Compound  System  Theory  Remark  Result
gaseous Se(OH)(OtBu)  name: (tert-butoxo)(hydroxo)selenium  binary-encounter-Bethe (BEB) theory on G0W0 levels//ωB97X-D3(BJ)  this method missed its lab check  total electron ionization (EI) cross-section maximum 19.4 Å²
gaseous Co(NH2)(iPr-amd)  name: amido(N,N'-diisopropylacetamidinato)cobalt  binary-encounter-Bethe (BEB) theory on G0W0 levels//ωB97X-D3(BJ)  not checked against measurements  total electron ionization (EI) cross-section maximum 33.6 Å²; electron impact energy at maximum σ_ion 80 eV
gaseous Co(iPr-amd)2  name: bis(N,N'-diisopropylacetamidinato)cobalt  binary-encounter-Bethe (BEB) theory on G0W0 levels//ωB97X-D3(BJ)  not checked against measurements  total electron ionization (EI) cross-section maximum 59.6 Å²; electron impact energy at maximum σ_ion 76 eV
gaseous HfBr4  name: hafnium tetrabromide  binary-encounter-Bethe (BEB) theory on G0W0 levels//ωB97X-D3(BJ)  not checked against measurements  total electron ionization (EI) cross-section maximum 20.7 Å²; electron impact energy at maximum σ_ion 62 eV
gaseous SiCpH  name: (cyclopentadienyl)hydridosilicon  binary-encounter-Bethe (BEB) theory on G0W0 levels//ωB97X-D3(BJ)  this method missed its lab check  total electron ionization (EI) cross-section maximum 16.4 Å²
gaseous Sn(vinyl)  name: vinyltin  binary-encounter-Bethe (BEB) theory on Hartree-Fock orbitals with an ωB97M-V threshold  this method missed its lab check  total electron ionization (EI) cross-section maximum 9.99 Å²
gaseous Fe(C2Me2)(CO)4  name: (2-butyne)tetracarbonyliron  binary-encounter-Bethe (BEB) theory on Hartree-Fock orbitals with an ωB97M-V threshold  not checked against measurements; its ionization threshold is unsure  total electron ionization (EI) cross-section maximum 22.0 Å²; electron impact energy at maximum σ_ion 92 eV
gaseous YCl3(OH2)  name: aquatrichloroyttrium  binary-encounter-Bethe (BEB) theory on G0W0 levels//ωB97X-D3(BJ)  not checked against measurements  total electron ionization (EI) cross-section maximum 17.3 Å²; electron impact energy at maximum σ_ion 70 eV
gaseous TaHCl2  name: dichlorohydridotantalum  binary-encounter-Bethe (BEB) theory on G0W0 levels//ωB97X-D3(BJ)  not checked against measurements  total electron ionization (EI) cross-section maximum 12.6 Å²; electron impact energy at maximum σ_ion 66 eV
gaseous AsH2(SH)  name: (sulfanyl)arsine  binary-encounter-Bethe (BEB) theory on Hartree-Fock orbitals with an ωB97M-V threshold  this method missed its lab check  total electron ionization (EI) cross-section maximum 8.93 Å²
gaseous TeBr3  name: tellurium tribromide  binary-encounter-Bethe (BEB) theory on Hartree-Fock orbitals with an ωB97M-V threshold  this method missed its lab check  total electron ionization (EI) cross-section maximum 16.3 Å²
gaseous BF  name: boron monofluoride  binary-encounter-Bethe (BEB) theory on Hartree-Fock orbitals with an ωB97M-V threshold  this method missed its lab check  total electron ionization (EI) cross-section maximum 2.71 Å²
gaseous SnI3  name: tin triiodide  binary-encounter-Bethe (BEB) theory on G0W0 levels//ωB97X-D3(BJ)  this method missed its lab check  total electron ionization (EI) cross-section maximum 21.2 Å²
gaseous SeO  name: selenium monoxide  binary-encounter-Bethe (BEB) theory on Hartree-Fock orbitals with an ωB97M-V threshold  this method missed its lab check  total electron ionization (EI) cross-section maximum 5.03 Å²
gaseous TaO(OMe)3  name: trimethoxooxotantalum  binary-encounter-Bethe (BEB) theory on G0W0 levels//ωB97X-D3(BJ)  not checked against measurements  total electron ionization (EI) cross-section maximum 20.5 Å²; electron impact energy at maximum σ_ion 84 eV
gaseous TeCl(NHtBu)  name: (tert-butylamido)chlorotellurium  binary-encounter-Bethe (BEB) theory on G0W0 levels//ωB97X-D3(BJ)  this method missed its lab check  total electron ionization (EI) cross-section maximum 23.1 Å²